Computed values

Q: What does ωB97M-V//r²SCAN+rVV10 give for Si(OEt)4 adsorbed on Si(110), with one H on each top Si atom (coverage 0.80 × 10¹⁴ cm⁻², molecular state) (remark: not checked against measurements)?
A: The adsorption energy, negative when adsorption is favourable is -0.73 eV.